DFT results

Q: What does r2SCAN give for an O atom (bonded to 1 In and 2 Ga; 3.80 Å from the defect) at an O vacancy holding two H (charge +2; as one H on metal and a hydroxyl; the missing O was bonded to 1 Ga and 3 Zn; nearest metals Zn at 1.8 Å, Zn at 1.9 Å, Zn at 2.1 Å, Ga at 2.4 Å and In at 3.4 Å) in amorphous In-Ga-Zn oxide (In:Ga:Zn = 1:2:1) (remark: not checked against measurements; a learned potential made the glass; without the cell's charged background, about 0.2 eV higher per unit of positive charge; with the core hole its sign may differ)?
A: The initial-state oxygen 1s core-electron binding energy minus its mean value in the film without defects is -0.10 eV and the O 1s binding energy shift in the initial-state approximation, relative to the same atom without the defect is 0.38 eV.

Task: estimate the r²SCAN ΔSCF on r²SCAN+rVV10 geometries result for a Si atom (bonded to 3 C and Cl) of intact adsorbed SiMe3Cl on hydroxyl-covered monoclinic ZrO2(-111) with a bridging OH density of 4.5 × 10¹⁴ cm⁻² (areal coverage of 0.75 per square nanometer) (remark: its lab check passed, but had no case like this; at best metastable, as a reacted form is lower).
Answer: silicon 2p3/2 ionisation energy referred to the adsorbate-free surface's vacuum level after calibration against a single measured line 106.43 eV

Task: estimate the r2SCAN result for a Ga atom (bonded to 4 O; 3.57 Å from the defect) at interstitial H (charge -1; as a hydroxyl; nearest metals In at 2.6 Å, Zn at 2.6 Å, Ga at 2.7 Å, Ga at 2.8 Å and In at 3.0 Å) in non-crystalline InGaZnO4 (remark: such values missed their lab check; a learned potential made the glass; metals trap two of the electrons, and in HSE06 such forms are almost never as stable as charge +1; includes a lasting rearrangement of the glass).
Answer: ⁷¹Ga QCC (C_Q) -13.4 MHz and EFG asymmetry parameter η 0.41

Q: What does PBEsol give for polar orthorhombic (Pca21) Hf0.5Zr0.5O2 with Ge on 6.25% of the cation sites ((111)-oriented film, ε = +2% (biaxial), one Hf15Zr15Ge2O64 special quasirandom structure, monodomain, x1 along the long cell axis, x3 along P referenced to fluorite) (remark: not checked against measurements; functionals disagree widely)?
A: The piezoelectric charge constant d33,f of a clamped film, perpendicular to the film plane is -0.15 pm/V.